Computed values

DFT (PBEsol) run on RbAgPtF6 [P312] finished: computed direct band gap = 2.129 eV
rev-vdW-DF2 run on LuBiAl2O6 [P4/mmm] finished: volume per atom = 10.3 Å^3/atom
DFT-LDA run on CTe₂ [P4₂/mnm] (remark: doubtful) finished: conduction-band effective mass = 0.50 m_e
SevenNet-l3i5 (machine-learned potential) run on HgHfO3 [R-3], at 6 GPa finished: volume per atom = 13.6 Å^3/atom